[DFT-HSE06] CrO(PO4) (P4/n): calculated direct gap Eg^dir = 3.52 eV
[r²SCAN+rVV10] sodium tetrachloromercurate (Fd-3m): calculated direct gap Eg^dir = 3.02 eV
[DFT-r2SCAN] GeMo2O6 (Pbcn): calculated direct gap Eg^dir = 0.18 eV
[DFT-HSE06] CmZrO4 (Fd-3m): calculated direct gap Eg^dir = 1.22 eV
[DFT-HSE06] Rb14Si4Te3F24 (R3): calculated direct gap Eg^dir = 3.42 eV, calculated fundamental gap including spin–orbit effects = 3.20 eV
[r²SCANh] Lu3TaO7 (C222_1): calculated direct gap Eg^dir = 4.93 eV, calculated fundamental gap including spin–orbit effects = 4.71 eV, crystal density = 9.71 g/cm3, energy above the convex hull of competing phases = 11 meV per atom
[DFT-HSE06] PrIrTe (F-43m) (remark: 4f levels left out): calculated direct gap Eg^dir = 0.32 eV
[DFT-HSE06] Ba9Ni4Sn5O27 (R-3m): calculated direct gap Eg^dir = 3.35 eV, calculated fundamental gap including spin–orbit effects = 3.27 eV
[DFT-HSE06] Mg5O4F2 (P-3m1): calculated direct gap Eg^dir = 6.67 eV
[DFT-HSE06] LiYMo6Se8 (P1): calculated direct gap Eg^dir = 1.68 eV, calculated fundamental gap including spin–orbit effects = 1.52 eV
[DFT-HSE06] AgNpO4 (R-3m): calculated direct gap Eg^dir = 2.07 eV
[DFT-HSE06] KRhGeSeS3 (R-3): calculated direct gap Eg^dir = 2.23 eV, calculated fundamental gap including spin–orbit effects = 2.12 eV